DFT results

## Cs2HfAt6 (Fm-3m)
r2SCAN+rVV10 shifted to the HSE06 gap results
direct absorption coefficient at 589 nm: 0.00 per μm
ideal PCE at 0.5 μm absorber thickness (direct transitions only): 8.8 %

## half-Heusler lithium zinc arsenide (F-43m)
r2SCAN shifted to the HSE06 gap results
direct absorption coefficient at 589 nm: 4.7 per μm
ideal PCE at 0.5 μm absorber thickness (direct transitions only): 28.3 %

## TaFeRuGa (F-43m)
r2SCAN shifted to the HSE06 gap results
direct absorption coefficient at 589 nm: 12 per μm
ideal PCE at 0.5 μm absorber thickness (direct transitions only): 23.1 %

## mercury indium sulfide (Fd-3m)
r2SCAN shifted to the HSE06 gap results
direct absorption coefficient at 589 nm: 4.8 per μm
ideal PCE at 0.5 μm absorber thickness (direct transitions only): 22.3 %

## BaCuAs (P2_13)
r2SCAN+rVV10 shifted to the HSE06 gap results
direct absorption coefficient at 589 nm: 19 per μm
ideal PCE at 0.5 μm absorber thickness (direct transitions only): 22.5 %

## TiRuAl2 (F-43m)
r2SCAN shifted to the HSE06 gap results
direct absorption coefficient at 589 nm: 92 per μm
ideal PCE at 0.5 μm absorber thickness (direct transitions only): 25.0 %

## Tl2Ge2O7 (Fd-3m)
r2SCAN shifted to the HSE06 gap results
direct absorption coefficient at 589 nm: 0.041 per μm
ideal PCE at 0.5 μm absorber thickness (direct transitions only): 9.9 %

## LiDyRhSb (F-43m)
r2SCAN shifted to the HSE06 gap results
direct absorption coefficient at 589 nm: 33 per μm
ideal PCE at 0.5 μm absorber thickness (direct transitions only): 23.9 %